Na5InSe2S2 (P21); DFT-PBEsol; energy of formation: -0.99 eV per atom
Cu4Pt (10-11) (R-3m, rhombohedral), slab thickness = 9.1 Å; revPBE (remark: doubtful: the k-mesh, or the interpolation on it, may be too coarse); density of states within about 0.2 eV of the Fermi level: 0.375 states/eV per atom
CaCu5-type lanthanum pentanickel (P6/mmm, hexagonal), La-site Y (YLa), 25% Y substitution; DFT-PBE; lattice constant a: 4.970 Å; lattice constant c: 3.979 Å; mean distance from the doped site to its 18 nearest neighbours: 3.057 Å; change in volume per atom: -1.285 %
AlAs6In5 (010) (Cm, monoclinic), slab thickness = 12.8 Å; DFT-PBE; ionization potential: 4.82 eV
NbMoS2Se2 (P-6m2), V substituting for Mo, 1 in 4; rev-vdW-DF2; density of states within about 0.4 eV of the Fermi level: 0.611 states/eV per atom
Pb4SnTe5 (R-3m), In substituting for Pb (site 2 of 2), 25% In; DFT-r2SCAN; lattice constant a: 4.527 Å; lattice constant c: 56.39 Å; mean distance from the doped site to its 6 nearest neighbours: 3.169 Å; change in volume per atom: -3.011 %
α-nickel sulphide (11-20) (P63/mmc, hexagonal), slab thickness = 8.5 Å; DFT (LDA); surface energy: 0.87 J/m²
wurtzite ZnS (P63mc), (11-20) surface, 3.8 Å film; CHGNet 0.3.0 (machine-learned potential); surface energy: 0.33 J/m²